Calculated properties

| crystal | symmetry | functional | result |
|---|---|---|---|
| Bi3CrO6 | P2_1/m | r²SCAN+U | theoretical energy gap 1.92 eV |
| Mn2Co5Sb | R-3m | r2SCAN meta-GGA | maximum local magnetic moment 3.46 μ_B; spontaneous magnetization 1.79 T; unsigned degree of spin polarisation at E_F 19 %; energy by which FM order is favored over the best competing order 80 meV per magnetic atom |
| BaSrS4 | P4/nbm | HSE06 hybrid DFT | theoretical E_g^dir 2.39 eV |
| AuPS4 | C2/c | r²SCAN+rVV10 | enthalpy of formation -0.18 eV atom⁻¹ |